DFT results

According to HSE06 hybrid DFT, TlPO4 in Pnma has a computed least direct gap of 3.03 eV and a computed band gap with spin-orbit coupling of 2.86 eV.
According to HSE06 hybrid DFT, BiGaO3 in P4mm has a computed least direct gap of 3.80 eV.